crystal & space group & theory & remark & formation energy from the elements [eV atom⁻¹] \\
\hline
MgCd5HfO8 & Immm, #71 & r2SCAN meta-GGA & - & -1.9 \\
MgHfPd2 & Fm-3m, #225 & DFT (PBEsol) & - & -0.7 \\
Mg6S5Se & P-3m1 & r²SCAN+SOC & - & -1.6 \\
HfIr2 & Cmmm & DFT (PBEsol) & - & -0.8 \\
KGaTe2 & I4/mcm, #140 & DFT-LDA & - & -0.7 \\
ordered Ba0.5Sr0.5Si2 & F-43m, #216 & MACE-MPA-0 (machine-learned potential) & - & -0.2 \\
In5SnBi3Te & P1, #1 & MACE-MPA-0+D3(BJ) (machine-learned potential) & - & 0.0 \\
Zn6S4SeTe & P3m1, #156 & PET-OMat-S (machine-learned potential) & - & -0.7 \\
CuAlSe2 & P4_2/m, #84 & PET-MAD-S 1.6 (machine-learned potential) & - & -0.6 \\
In3AlP2N2 & Cmm2, #35 & PET-OMAD-S (machine-learned potential) & - & -0.2 \\
NbMoSe3Te & P3m1, #156 & HSE06+D3(BJ) & - & -0.7 \\
CaY2S3O & Cm & DFT (PBEsol) & - & -2.5 \\
Mo4GaGe & P4/mmm, #123 & r2SCAN meta-GGA & - & 0.0 \\
CaAuSb & P6_3mc, #186 & rSCAN & - & -0.9 \\
Ag2SrO2 & C2/c, #15 & DFT (PBEsol) & - & -1.2 \\
In2GaAlP4 & P3m1 & HSE06 hybrid DFT & - & -0.4 \\
RbCsAg3AuAs2 & Cm, #8 & r²SCAN+SOC & - & -0.3 \\
WPtMo2S8 & P-6m2, #187 & r²SCAN+D3(BJ)-ATM & - & -0.7 \\
Lu3BiO3 & C2/m, #12 & MACE-MPA-0 (machine-learned potential) & doubtful: it relaxed to a cell whose proportions differ from the given one's by over 8% & -2.9 \\
FeCu2In4 & I4/mmm, #139 & HSE06 hybrid DFT & not the ground state & 0.1 \\
TiWP & Pmmn, #59 & HSE06 hybrid DFT & doubtful: it includes the strain energy of another functional's geometry & -0.6 \\
RbKMgCl4 & I4mm & PET-OMat-S (machine-learned potential) & - & -2.1 \\
CuZn2Ge & Pmm2 & DFT (PBEsol) & - & 0.1 \\
Al4As2PSb & I-4, #82 & MS1 & - & -0.5 \\